crystal  symmetry  system  method  remark  result
MgZr₃Co₂ (110) surface  P4/mmm  4.3 Å thick layer  GGA-PBEsol  -  DOS near E_F (about ±0.2 eV) 0.908 states/eV per atom; maximum local spin moment 0.000 Bohr magnetons
HfZr₂TiN₄ (11-20) surface  P3m1  7.7 Å thick layer  r²SCAN  -  DOS near E_F (about ±0.2 eV) 0.497 states/eV per atom
ordered Ta₂W₀.₅Mo₂.₅ (110) surface  P4/mmm  6.8 Å thick layer  HSE  doubtful  DOS near E_F (about ±0.2 eV) 0.834 states/eV per atom
LiLaSn₂ (100) surface  Cmcm  11.3 Å thick layer  HSE  -  DOS near E_F (about ±0.2 eV) 0.346 states/eV per atom
Sc2Ag2C  R-3m  (10-11) surface, 11.2 Å film  r²SCAN  -  DOS near E_F (about ±0.2 eV) 0.492 states/eV per atom
Mg4AgGa5  P4/mmm  -  BEEF-vdW  doubtful  DOS near E_F (about ±0.2 eV) 0.316 states/eV per atom
Pd₅Te (010) surface  C2/m  11.9 Å thick layer  GGA-PBEsol  -  DOS near E_F (about ±0.2 eV) 0.652 states/eV per atom
Pt₄In (100) surface  I4/m  6.3 Å thick layer  mBEEF  doubtful  DOS near E_F (about ±0.2 eV) 0.975 states/eV per atom